HSE06 predicts that Mg₆SeS₅ (C2/m, no. 12) has a computed direct band gap of 3.62 eV and a computed Eg (with SOC) of 3.47 eV. r²SCAN+U gives a (111) slab of barium iron tantalate (P4/mmm, no. 123) a specific surface energy of 1.3 J/m^2. band alignment in G0W0 (on r²SCAN's bands) predicts that a (101̄4) slab of SnPbTe₂ (R3̄m, no. 166) (remark: about 0.5 eV less on a face of like energy) has a G₀W₀ ionisation potential (IP) of 4.89 eV and an E_vac − E_CBM (G0W0, most stable face) of 4.21 eV. r²SCAN+rVV10 gives Bi2In3OF13 (P-1) a shear elastic modulus of 33 GPa and an elastic modulus (E) of 85 GPa. r²SCAN gives Chevrel-phase Mo₆TmS₈ an E_f of -1.1 eV per atom. r²SCAN predicts that the (110) surface of Rh2InAl (P4/mmm) has a WF of 4.6 eV. r²SCAN gives Re₂CsO₆ (Cmmm, no. 65) a shear elastic modulus of 54 GPa and an elastic modulus (E) of 136 GPa. r²SCAN predicts that Pd4GaAl4 (R-3m) has a shear elastic modulus of 62 GPa and an elastic modulus (E) of 162 GPa. r²SCAN+rVV10 gives Be₄CdTe₅ (I4̄, no. 82) a computed VBM–CBM gap of 2.5 eV. PBEsol gives ordered Hf₁.₅ZrTi₀.₅C₂N (P2₁/m, no. 11) a mean atomic volume of 12 Å³ per atom. r²SCAN predicts that L12 GaPt₃ (Pm3̄m, no. 221) has a net magnetization of 0.0 Bohr magnetons per atom. r²SCAN predicts that TaHfSrKN₄ (P2/m, no. 10) has an average surface energy γ_avg of the Wulff particle of 0.80 J/m^2, a largest {hkl} Wulff area fraction of 58 %, a Wulff shape flatness of 1.2, a sphericity (Wulff construction) of 0.85 and a formation energy of a 5-nanometer particle of -1.205 eV per atom. RPBE predicts that a (112̄0) slab of Mo₆KS₈ (R3̄, no. 148) has a RPBE adsorption energy of H of 0.11 eV. r²SCAN+rVV10 predicts that Y₄K₃Te₈ (R3̄m, no. 166) has a mean atomic volume of 35 Å³ per atom. RPBE predicts that a (010) slab of HfPo₄Te (Cmcm, no. 63) (slab: large) has a RPBE Ead(OCH₃) of 1.38 eV. G0W0 with spin-orbit coupling gives InZn₂AsTe₂ (Imm2, no. 44) a computed VBM–CBM gap of 1.5 eV. r²SCAN gives thallium bismuth disulfide (Fd3̄m, no. 227) a crystallographic density Dx of 7.34 g/cm³ and an atomization energy per atom of 3.04 eV per atom. r²SCAN+rVV10, against HSE06's band edges gives Pb on the Bi site (PbBi) in CdMgBi₂CaI₂Br₁₀ (C2, no. 5) an acceptor ionization energy of 1.14 eV, an ionization energy of the deepest defect level, measured from the nearer band edge of 1.14 eV, an acceptor-related emission peak energy of 1.80 eV and a classical carrier capture barrier ΔEb of 1.59 eV. r²SCAN+U+rVV10 gives Cu2(HCO3)(NO3)3 (P21) an E_f of -0.7 eV per atom. r²SCAN predicts that Li6LaSb3 (R-3m) has a net magnetization of 0.0 Bohr magnetons per atom. r²SCAN predicts that Ru₂TaHf (Fm3̄m, no. 225) has a computed VBM–CBM gap of 0.0 eV. r²SCAN gives Ga₂Fe₅Mn₅ (C2/m, no. 12) an average energy of a set of vacancies of 1.47 eV. the study of adsorption in HSE06 (starting from r²SCAN's structures) predicts that a (001) slab of HfPd₂Ba₄O₈ (I4̄m2, no. 119) has a ΔE_ads(CO) at the HSE06 level of -0.69 eV. r²SCAN+rVV10 predicts that Ga₃V (I4/mmm, no. 139) has a crystallographic density Dx of 7.58 g/cm³, a decomposition energy ΔEd (compound minus competing phases) of 62 meV/atom, an atomization energy per atom of 3.72 eV per atom and a DOS at the Fermi level of 0.19 per eV per atom. r²SCAN predicts that La₃Se₂F₂ (R3̄m, no. 166) has a crystallographic density Dx of 6.21 g/cm³, a decomposition energy ΔEd (compound minus competing phases) of 91 meV/atom, an atomization energy per atom of 5.57 eV per atom and a DOS at the Fermi level of 0.54 per eV per atom. r²SCAN predicts that a (111̄) slab of GaPd₂Ge (P2₁/m, no. 11) has a specific surface energy of 1.2 J/m^2. r²SCAN predicts that FeNi2Zn (I4/mmm) has a crystallographic density Dx of 8.65 g/cm³, a decomposition energy ΔEd (compound minus competing phases) of 13 meV/atom, an atomization energy per atom of 4.03 eV per atom and a DOS at the Fermi level of 0.29 per eV per atom. r²SCAN predicts that a (001) slab of CdPt₂Ti (Pmma, no. 51) (remark: on (001), next to Pt) has an Ea(H₂(g) dissociative adsorption, r2SCAN) of 0.45 eV, a r2SCAN final-state (FS) energy of H₂ split into neighbouring adsorbates of 0.27 eV and a H₂ dissociation TS energy (r2SCAN) of 0.45 eV. BEEF-vdW, on RPBE's structures predicts that a (001) slab of ZnZrSb₂ (Pmmn, no. 59) (slab: large) has an E_ads(H) from BEEF-vdW of 0.24 eV, an adsorption energy ΔE_ads of OH calculated with the BEEF-vdW functional of 0.45 eV and a BEEF-vdW adsorption energy of H relative to that of OH of -0.21 eV. r²SCAN predicts that a (100) slab of Al₂Fe₄WTi (I4₁/amd, no. 141) (spin-restricted) has a specific surface energy of 3.6 J/m^2. r²SCAN gives Ag₄Hg₄V₃O₁₆P (C2, no. 5) a mean atomic volume of 14 Å³ per atom. HSE06 predicts that NaBi4ReO10 (P-1) has a computed direct band gap of 2.67 eV and a crystallographic density Dx of 8.74 g/cm³.